tetragonal Zr2HfY (P4/mmm) by PBEsol -> elastic constant C13 65.19 GPa, elastic constant C33 111.8 GPa, elastic constant C44 50.46 GPa, Drude plasma energy ħω_p averaged over directions 5.437 eV, intraband plasma frequency ωp (E ∥ ab) 5.542 eV, unscreened plasma frequency along c 5.221 eV
LaInSe3 (P21/m) by PBEsol -> calculated min. direct gap 1.153 eV
monoclinic YSr2SbO6 (C2/m) by optB88-vdW (remark: doubtful) -> direction-averaged hole mass mh (harmonic mean) 2.453 m_0
tetragonal InLaZn2Si (I4mm) by r2SCAN -> DOS within ~0.2 eV of EF 0.309 states/eV per atom, Drude plasma energy ħω_p averaged over directions 3.621 eV, intraband plasma frequency ωp (E ∥ ab) 4.053 eV, unscreened plasma frequency along c 2.548 eV, directionally averaged resistivity–mean free path product 26.33 10⁻¹⁶ Ω m², in-plane ρλ product 21.70 10⁻¹⁶ Ω m²
Ba4Zn4SiGePb2 (Imm2) by optB88-vdW -> heat of formation -0.46 eV/atom
hexagonal GaInTi6 (P-6m2) by PBEsol (remark: doubtful) -> intrinsic resistivity at 300 K 67.1 μΩ-cm
monoclinic Ag2Sr2S2Se (C2/m) by r2SCAN -> εs 12.2
monoclinic BiIn2SbS2 (Cm), uniaxially strained by -3% along [010] by HSE06+D3(BJ) -> lowest optical phonon frequency at Γ (imaginary shown as negative) 45.44 cm^-1
rhombohedral ZnMg3STe3 (R3m) by r2SCAN+D4 -> conduction-band effective mass 0.19 m_0
orthorhombic VInO4 (Cmcm) by r2SCAN -> elastic Debye temperature θD 434.6 K
MoSi2-type AlAu2, uniaxially strained by -0.8% along [110] by HSE06 -> lowest optical phonon frequency at Γ (imaginary shown as negative) 83.25 cm^-1
zinc blende SnC by PBEsol -> average volume per atom 15.9 Å³/atom
GaAlB2P4 (Amm2) by HISS+SOC -> conduction-band effective mass 0.40 m_0
monoclinic Mo2S2SeTe (Cm), (100) in-plane biaxial strain of +2% by rVV10 (remark: without LO-TO splitting) -> top zone-centre optical mode 393 cm^-1
In5GaN2Bi4 (C2) by rVV10 (remark: doubtful) -> DOS within ~0.4 eV of EF 0.394 states/eV per atom
cubic Pb5Sn3Rh4 (P-43m) by r2SCAN -> ρ_calc 10.81 g/cm3, mean nearest-neighbour distance 2.796 angstrom, lattice parameter along the a axis 6.520 angstrom, mean interatomic distance between tin and its 4 nearest neighbouring atoms 2.797 angstrom, mean interatomic distance between lead and its 4 nearest neighbouring atoms 2.840 angstrom
orthorhombic SiGe (Pmma), pressure: 1 GPa by HSE06 -> calculated band gap Eg 0.93 eV [expt.: Si0.5Ge0.5 (alloy, amorphous): optical gap 1.45 eV (film, hydrogenated a-Si,Ge:H, about 50 at.% Ge, glow discharge, Tauc plot)]
LaPdZnGe2 (I-4m2), +2% biaxial strain in the (110) plane, other dimensions held by HSE06 -> lowest optical phonon frequency at Γ (imaginary shown as negative) 40.65 cm^-1
cubic AlZnMgCa (F-43m) by PET-MAD-S 1.6 (machine-learned potential) -> bulk modulus 42 GPa
trigonal Sn2Ta2S7Se (P3m1) by rVV10 -> DOS within ~0.4 eV of EF 0.349 states/eV per atom
orthorhombic Co2YGeAs (Fmm2) by HSE06 -> net magnetic moment μ 0.38 μB/atom
Al2PSb (R3m), at 1 GPa by r2SCAN -> average volume per atom 24.4 Å³/atom
NbO-type WN, (001) in-plane biaxial strain of -2% by MACE-MPA-0 (machine-learned potential) -> total energy per atom referenced to zero strain 17.61 meV/atom, mean in-plane stress σ∥ (positive = tensile) -12.55 GPa
tetragonal CoMo2Ta3 (P4/mmm) by PET-OMat-S (machine-learned potential) -> elastic constant C44 47.80 GPa, νH 0.361, polycrystalline longitudinal sound velocity 4.700 km/s, S-wave velocity of the polycrystalline material 2.189 km/s, elastic Debye temperature θD 290.7 K